At the DFT-HSE06 level, O on N's site next to a vacancy of N in wurtzite AlN [P63mc] (charge -1, spin 1/2, about Cs symmetry, nucleus: Al with 4 N at 1.86 to 1.90 Å, 5.2 Å from the atom with the most spin, mean of 2 alike) (remark: the isotropic part lacks core polarization) shows a principal ²⁷Al hyperfine value (smallest in size) of 23.9 MHz, a principal ²⁷Al hyperfine value (middle in size) of 24.0 MHz and a principal ²⁷Al hyperfine value (largest in size) of 28.9 MHz.

According to DFT-HSE06, Zn on Al's site in α-Al2O3 [R-3c] (charge +1, spin 1, about C3 symmetry, nucleus: Al with 6 O at 1.84 to 1.96 Å, 1.9 Å from the atom with the most spin, mean of 3 alike) (remark: the isotropic part lacks core polarization) has a principal ²⁷Al hyperfine value (smallest in size) of -6.47 MHz, a principal ²⁷Al hyperfine value (middle in size) of -7.14 MHz and a principal ²⁷Al hyperfine value (largest in size) of -7.62 MHz.